Calculated properties

- H–Si(111) (one Si–H bond per surface Si), band of the umbrella of CH3 bonded to Si (3 modes per cell) at the reacting site after the step Si-H* + SiMe3(NMe2) → Si-SiMe3* + HNMe2, 1.2 nm² cell: rev-vdW-DF2 (remark: not checked against measurements; the product may have lower forms) infrared intensity per cell for polarization perpendicular to the surface 2.3 km/mol
- Si0.5Ge0.5(100)-(2×1), with one H on each dimer atom, band of the Mo-Cl stretch of Cl bonded to Mo (mixed with the skeletal bend at Mo bonded to Cl, two O and Si; one mode per cell) at the reacting site after the step Si-H* + MoO2Cl2 → Si-MoO2Cl* + HCl, 1.2 nm² cell: PBEsol (remark: not checked against measurements; one random arrangement of the alloy; the product may have lower forms) infrared intensity per cell for polarization perpendicular to the surface 7.9 km/mol